First-principles data

Calculations on the (110) surface of LuNaSSe (I41md) (11.9 Å film) with GGA-PBEsol yield an ionization potential of 4.94 eV.

Calculations on the (010) surface of CoAgAs4 (P21/c) (6.0 Å film) with GGA-PBE yield a density of states within about 0.2 eV of the Fermi level of 0.270 states/eV per atom.

Calculations on Ti8C5 (R-3m, rhombohedral) with WC yield a density of states within about 0.4 eV of the Fermi level of 0.522 states/eV per atom.

With GGA-PBE, we obtain for a Sn-on-Sb substitution in β-tin-type indium antimonide (I-4m2, tetragonal) (12.5% Sn-doped, under -0.8% (001) epitaxial strain) a density of states within about 0.4 eV of the Fermi level of 0.390 states/eV per atom.

With GGA-PBE, we obtain for a Ga-on-Al substitution in 2H delafossite copper aluminum oxide (1/8 substitution) a calculated widest gap near the Fermi level of 1.687 eV and a calculated gap between filled and empty levels of 1.687 eV.

With revPBE, we obtain for the (11-20) surface plane of MgCd2PAs (P3m1, trigonal) (d_slab = 6.3 Å) a calculated band gap of 0.19 eV.

With r²SCAN, we obtain for the (001) surface plane of rock-salt calcium telluride (d_slab = 18.9 Å) (remark: doubtful: it includes the strain energy of another functional's geometry) a surface energy of 0.34 J/m².

Calculations on ordered Hf0.5Zr0.5Al3 (Cmcm, orthorhombic) with r²SCAN (remark: doubtful) yield a density of states within about 0.4 eV of the Fermi level of 0.233 states/eV per atom.